DFT results

HfZrCTe in P63mc, no. 186
functional: r2SCAN
ħω_p: 3.39 eV
root-mean-square Fermi velocity: 6.50 ×10⁵ m/s
ρλ: 28.5 ×10⁻¹⁶ Ω m²
plasma frequency along the direction where it is lowest: 3.03 eV
ωp,max: 3.56 eV
figure of merit ρλ along the optimal transport axis: 25.2 ×10⁻¹⁶ Ω m²

Hf4AlGeN2 in P-6m2, no. 187
functional: r2SCAN
ħω_p: 4.62 eV
root-mean-square Fermi velocity: 6.18 ×10⁵ m/s
ρλ: 15.1 ×10⁻¹⁶ Ω m²
plasma frequency along the direction where it is lowest: 3.09 eV
ωp,max: 5.22 eV
figure of merit ρλ along the optimal transport axis: 12.7 ×10⁻¹⁶ Ω m²

Ti3Sn in Pm-3n, no. 223
functional: r2SCAN
ħω_p: 2.81 eV
root-mean-square Fermi velocity: 3.06 ×10⁵ m/s
ρλ: 19.7 ×10⁻¹⁶ Ω m²
spin polarization of the current: 18 %

Ni6Si5 in P21/m, no. 11
functional: r2SCAN
ħω_p: 2.82 eV
root-mean-square Fermi velocity: 5.17 ×10⁵ m/s
ρλ: 34.0 ×10⁻¹⁶ Ω m²
plasma frequency along the direction where it is lowest: 1.34 eV
ωp,max: 4.37 eV
figure of merit ρλ along the optimal transport axis: 14.7 ×10⁻¹⁶ Ω m²

SrPd5Sn2 in Immm
functional: r2SCAN
ħω_p: 3.98 eV
root-mean-square Fermi velocity: 5.12 ×10⁵ m/s
ρλ: 17.6 ×10⁻¹⁶ Ω m²
plasma frequency along the direction where it is lowest: 3.08 eV
ωp,max: 4.90 eV
figure of merit ρλ along the optimal transport axis: 12.5 ×10⁻¹⁶ Ω m²

Ti4N3 in Cmmm
functional: r2SCAN
ħω_p: 3.97 eV
root-mean-square Fermi velocity: 3.54 ×10⁵ m/s
ρλ: 12.3 ×10⁻¹⁶ Ω m²
plasma frequency along the direction where it is lowest: 3.50 eV
ωp,max: 4.23 eV
figure of merit ρλ along the optimal transport axis: 11.5 ×10⁻¹⁶ Ω m²

Zn5Al in Amm2, no. 38
functional: r2SCAN
ħω_p: 8.19 eV
root-mean-square Fermi velocity: 12.3 ×10⁵ m/s
ρλ: 9.81 ×10⁻¹⁶ Ω m²
plasma frequency along the direction where it is lowest: 6.81 eV
ωp,max: 10.07 eV
figure of merit ρλ along the optimal transport axis: 7.49 ×10⁻¹⁶ Ω m²

La3Cu4Si4 in Immm
functional: r2SCAN
ħω_p: 3.20 eV
root-mean-square Fermi velocity: 4.45 ×10⁵ m/s
ρλ: 22.9 ×10⁻¹⁶ Ω m²
plasma frequency along the direction where it is lowest: 2.31 eV
ωp,max: 3.69 eV
figure of merit ρλ along the optimal transport axis: 18.2 ×10⁻¹⁶ Ω m²

TaCrGaC in P63mc, no. 186
functional: r2SCAN
ħω_p: 2.65 eV
root-mean-square Fermi velocity: 3.37 ×10⁵ m/s
ρλ: 25.9 ×10⁻¹⁶ Ω m²
plasma frequency along the direction where it is lowest: 0.97 eV
ωp,max: 3.18 eV
figure of merit ρλ along the optimal transport axis: 18.6 ×10⁻¹⁶ Ω m²

Na2PdPtIn4 in Amm2, no. 38
functional: r2SCAN
ħω_p: 5.20 eV
root-mean-square Fermi velocity: 7.86 ×10⁵ m/s
ρλ: 15.2 ×10⁻¹⁶ Ω m²
plasma frequency along the direction where it is lowest: 3.80 eV
ωp,max: 6.04 eV
figure of merit ρλ along the optimal transport axis: 12.5 ×10⁻¹⁶ Ω m²

Sr4HgTl3 in I4/mmm, no. 139
functional: r2SCAN
ħω_p: 4.51 eV
root-mean-square Fermi velocity: 6.61 ×10⁵ m/s
ρλ: 17.4 ×10⁻¹⁶ Ω m²
plasma frequency along the direction where it is lowest: 4.30 eV
ωp,max: 4.90 eV
figure of merit ρλ along the optimal transport axis: 15.6 ×10⁻¹⁶ Ω m²

CaAu2Zn3 in P6/mmm, no. 191
functional: r2SCAN
ħω_p: 5.09 eV
root-mean-square Fermi velocity: 7.23 ×10⁵ m/s
ρλ: 15.2 ×10⁻¹⁶ Ω m²
plasma frequency along the direction where it is lowest: 4.18 eV
ωp,max: 6.55 eV
figure of merit ρλ along the optimal transport axis: 10.1 ×10⁻¹⁶ Ω m²

Au2PdGa in P4/mmm
functional: r2SCAN
ħω_p: 6.12 eV
root-mean-square Fermi velocity: 6.59 ×10⁵ m/s
ρλ: 9.91 ×10⁻¹⁶ Ω m²
plasma frequency along the direction where it is lowest: 5.24 eV
ωp,max: 6.51 eV
figure of merit ρλ along the optimal transport axis: 9.57 ×10⁻¹⁶ Ω m²

ScMgCd2 in Fm-3m, no. 225
functional: r2SCAN
ħω_p: 5.30 eV
root-mean-square Fermi velocity: 8.10 ×10⁵ m/s
ρλ: 14.3 ×10⁻¹⁶ Ω m²

NiPt6Ge in Fmmm, no. 69
functional: r2SCAN
ħω_p: 4.87 eV
root-mean-square Fermi velocity: 4.22 ×10⁵ m/s
ρλ: 9.96 ×10⁻¹⁶ Ω m²
plasma frequency along the direction where it is lowest: 4.13 eV
ωp,max: 5.89 eV
figure of merit ρλ along the optimal transport axis: 7.10 ×10⁻¹⁶ Ω m²

LaRhGa in P4/nmm, no. 129
functional: r2SCAN
ħω_p: 3.57 eV
root-mean-square Fermi velocity: 3.68 ×10⁵ m/s
ρλ: 15.3 ×10⁻¹⁶ Ω m²
plasma frequency along the direction where it is lowest: 3.37 eV
ωp,max: 3.94 eV
figure of merit ρλ along the optimal transport axis: 12.5 ×10⁻¹⁶ Ω m²